Computed values

In3AlGaN5 [Cm] / LDA (remark: doubtful: it includes the strain energy of another functional's geometry) / In3Ga2N5–In3Al2N5 mixing energy (Cm endmembers as reference): 0.903 meV/atom